formula & symmetry & system & method & remark & ⁹¹Zr quadrupole coupling constant C$_{Q}$ [MHz] & quadrupole asymmetry parameter \\
\hline
monoclinic ZrO$_{2}$ & No. 14 & La$_{\mathrm{Zr}}$–Cl$_{\mathrm{O}}$ pair, charge -1, spin 1/2, on the O site with 3 Zr at a mean 2.09 Å, about C1 symmetry, nucleus: Zr with 7 O at 2.06 to 2.30 Å, 3.09 Å from the atom with the most spin & DFT-HSE06 & not checked against measurements & 12.4 & 0.81 \\